Simulation summary

compound & symmetry & system & method & remark & ⟨τ$_{ph}$-def⁻¹⟩ at 2 THz (mass difference only) [ns⁻¹] & ⟨τ$_{ph}$-def⁻¹⟩ at 3 THz (mass difference only) [ns⁻¹] & ⟨τ$_{ph}$-def⁻¹⟩ at 4 THz (mass difference only) [ns⁻¹] & ⟨τ$_{ph}$-def⁻¹⟩ at 6 THz (mass difference only) [ns⁻¹] & ⟨τ$_{ph}$-def⁻¹⟩ at 8 THz (mass difference only) [ns⁻¹] & ⟨τ$_{ph}$-def⁻¹⟩ at 12 THz (mass difference only) [ns⁻¹] \\
\hline
4H-SiC & P63mc & Cr on C's site, 4H polytype, quasi-cubic (k) C site, charge +1, 3 unpaired electrons, Cr relaxed off the site, like an interstitial beside a vacancy, no free-carrier scattering, 1e20 defects/cm³ & r²SCAN + T-matrix and Boltzmann transport & this method missed its lab check on dopants that give free carriers; leaves out scattering by the defect's spin or reorientation & 0.16 & 0.92 & 3.7 & 44 & 120 & 46 \\